Calculated properties

1. α-cristobalite SiO₂(101) with a single-silanol density of 4.9 nm⁻², band of the bend of OH bonded to Si (mixed with the Si-O stretch of OH bonded to Si; motion of the slab's own bonds; 2 modes per cell) at the reacting site before the step O-H* + HfCp(NMe2)3 → O-Hf(C5H5)(NMe2)2* + HNMe2, A_cell = 1.6 nm²: PBEsol (remark: not checked against measurements; rough, from few k-points) absolute IR intensity A per cell (E ∥ surface, both directions summed) 190 km/mol
2. aminated monoclinic HfO2(001), with 3.8 bridging NH2 and 3.8 bridging OH per nm², band of the bend of OH bonded to two Hf (the 2nd highest in wavenumber of 3 such; one mode per cell) at the reacting site after the step N-H* + MoO2Cl2 → N-MoO2Cl* + HCl, 1.1 nm² cell: PBEsol (remark: not checked against measurements; the product may have lower forms; rough, from few k-points) absolute IR intensity A per cell (E ∥ surface, both directions summed) 140 km/mol
3. amorphous InGaZnO4 with 6.9 OH per nm², band of the bend of OH bonded to two Zn (the lower in wavenumber of 2 such; one mode per cell) at the reacting site before the step O-H* + O-ZnEt* → (O)2Zn* + C2H6 (earlier: ZnEt2 binds at O-H and loses Et as C2H6), 1.2 nm² cell: PBEsol (remark: not checked against measurements; one small patch, and a learned potential made the glass; less sure, as it couples to atoms that were held; rough, from few k-points) absolute IR intensity A per cell (E ∥ surface, both directions summed) 96 km/mol
4. Si(100)-(2×1), with one H on each dimer atom, band of the umbrella of CH3 bonded to N (one mode per cell) at the reacting site after the step Si-H* + Hf(NEtMe)4 → Si-NEtMe* + HfH(NEtMe)3, 1.2 nm² cell: r²SCAN+rVV10 (remark: not checked against measurements; the product may have lower forms) I_IR per cell (E ⊥ surface) 0.4 km/mol
5. pristine Mo(110), band of the C-H stretch of CH2 bonded to C and three Mo (the lower in wavenumber of 2 such; one mode per cell) at the reacting site after the step Et* → CH2=CH2* + H* (earlier: Et is adsorbed alone), A_cell = 1.1 nm²: PBEsol (remark: not checked against measurements; the product may have lower forms) I_IR per cell (E ⊥ surface) 0.6 km/mol
6. bare Cu(111), band of the antisymmetric Mo-Cl stretch of Cl bonded to Cu and Mo (one mode per cell) at the reacting site after the step MoO2Cl2 → MoOCl2* + O*, 0.9 nm² cell: PBEsol (remark: not checked against measurements; the product may have lower forms) I_IR per cell (E ⊥ surface) 0.0 km/mol
7. bare Ru(0001), band of the in-plane vibration of H bonded to three Ru (2 modes per cell) at the reacting site after the step Pt(MeCp)Me3 → C9H15Pt* + H* (Pt(MeCp)Me3 dissociates at a C-H bond of the ring's methyl), 1.0 nm² cell: r²SCAN+rVV10 (remark: not checked against measurements; the product may have lower forms) I_IR per cell (E ⊥ surface) 0.6 km/mol
8. GaAs(110), clean surface, band of the rock of CH3 bonded to Si (the highest in wavenumber of 3 such; 3 modes per cell) at the reacting site after the step SiMe3(NMe2) → SiMe3* + NMe2*, A_cell = 1.4 nm²: rev-vdW-DF2 (remark: not checked against measurements; the product may have lower forms) I_IR per cell (E ⊥ surface) 44 km/mol
9. ZB ZnS(110) at a coverage of 1 H₂S per top-layer Zn (2/3 as H₂S*, 1/3 as SH* + H*), band of the bend of SH bonded to Hf and Zn (the highest in wavenumber of 4 such; one mode per cell) at the reacting site after the step S-H* + HfCl4 → S-HfCl3* + HCl, A_cell = 1.2 nm²: PBEsol (remark: not checked against measurements; the product may have lower forms) I_IR per cell (E ⊥ surface) 6.1 km/mol
10. pristine Rh(111), band of the antisymmetric Rh-O stretch of O bonded to three Rh (4 modes per cell) at the reacting site after the step O2 → O* + O* (O2 dissociates at its O-O bond), A_cell = 1.0 nm²: r²SCAN+rVV10 (remark: not checked against measurements; the product may have lower forms) I_IR per cell (E ⊥ surface) 0.0 km/mol
11. Ge(111) with each topmost Ge atom capped by a single H, band of the antisymmetric deformation of CH3 bonded to Si (6 modes per cell) at the reacting site after the step Ge-H* + SiMe3(NMe2) → Ge-SiMe3* + HNMe2, A_cell = 1.2 nm²: rev-vdW-DF2 (remark: not checked against measurements; the product may have lower forms) I_IR per cell (E ⊥ surface) 3.5 km/mol
12. NH₂/NH-terminated β-Si₃N₄(0001) (6.0 NH₂ nm⁻², 6.0 NH nm⁻²), band of the Si-N stretch of NH2 bonded to Si (mixed with the motion of the slab's own bonds; the higher in wavenumber of 2 such; 2 modes per cell) at the reacting site after the step Ru(chd)(CO)3 → Ru(chd)(CO)2* + CO (chd = 1,3-cyclohexadiene), A_cell = 1.5 nm²: r²SCAN+rVV10 (remark: not checked against measurements; the product may have lower forms) I_IR per cell (E ⊥ surface) 53 km/mol